When In3PAs2 (P3m1) (+2% uniaxial strain along [0001]) is calculated with DFT-PBE, the volume is 28.9 Å³/atom.
When a 2D sheet of W<sub>2</sub>S<sub>3</sub>Se (uniaxial strain ε<sub>yy</sub> = +0.5%, y in-plane and ⊥ shortest lattice vector) is calculated with CHGNet 0.3.0+D3(BJ) (machine-learned potential), the energy relative to the unstrained cell is 0.186 meV/atom and the uniaxial stress, positive in tension is 0.414 N/m.